First-principles data

* clean Mo(110), reaction [CH3O3S]* + MoCl5 → Cl* + [CH3O3S]MoCl4* at a full inhibitor layer of methanesulfonic acid (bound by MeSO3H → CH3SO3* + ½ H2; 5.9 per nm²), less one molecule per cell,, 1.54 nm² cell, gas at 10 Pa: transition-state theory on r2SCAN+rVV10 (remark: not checked against measurements; each molecule is taken to wait as the bound ion; from a constrained structure, not a true saddle; the adsorbed precursor is ionized, so this holds only at about one per cell; the product can fall back, so it assumes a further step that takes 1 s; the reference layer relaxed to a lower form; the top may be a constrained point on the way into the layer; with estimated vibrations) log10 of the net rate per site in s⁻¹, ignoring competing reactions (250 °C) -10.2, log10 of the net rate per site in s⁻¹, ignoring competing reactions (400 °C) -8.2, log10 of the net rate per site in s⁻¹, ignoring competing reactions (550 °C) -6.9
* amorphous InGaZnO4, O atom (bonded to 3 In and 1 Ga; 3.34 Å from the defect) at interstitial H (charge +1; as a hydroxyl; nearest metals Ga at 2.3 Å, In at 2.7 Å, In at 2.8 Å, Ga at 2.8 Å and In at 3.0 Å): HSE06 on r2SCAN geometries (remark: such values missed their lab check; a learned potential made the glass) quadrupole coupling C_Q of ¹⁷O 2.41 MHz
* gaseous ReCl3, name: rhenium trichloride: r2SCAN-D4//ωB97X-D3(BJ) (remark: not checked against measurements; a ground state's spin is unsure; the ion may have a lower form) adiabatic electron affinity 2.27 eV, anion vertical detachment energy 2.90 eV
* Si-for-Al substitution at the Σ5 (310)[001] symmetric tilt grain boundary in RuAl of CsCl type, substituting for Al 2.6 Å from the boundary plane, one solute atom per 0.84 nm²: r2SCAN (remark: not checked against measurements) segregation energy from a substitutional site in bulk RuAl (negative if bound) 0.20 eV